Sn at the interface of a Σ7 (0001) twist bicrystal of hcp Ru, 0.75 solute atoms per nm² by r²SCAN (remark: this method missed its lab check) → most negative segregation energy among the sites, from the most stable site in bulk Ru (negative = attractive) -0.76 eV